According to PBEsol on HSE06 geometries, Cr on Ti's site in rutile TiO2 in P42/mnm (charge -1, spin 3/2, about D2h symmetry) has a net spin on all the Cr atoms of 2.63 electrons, a net spin on all the O atoms of 0.13 electrons and a net spin on all the Ti atoms of 0.24 electrons.
According to PBEsol on HSE06 geometries, the Cr interstitial (Cr<sub>i</sub>) in zincblende Si<sub>0.5</sub>Ge<sub>0.5</sub> (ordered alloy, q = +1, S = 5/2, near-T<sub>d</sub>) has a net spin on all the Cr atoms of 3.54 electrons, a net spin on all the Ge atoms of 0.68 electrons and a net spin on all the Si atoms of 0.77 electrons.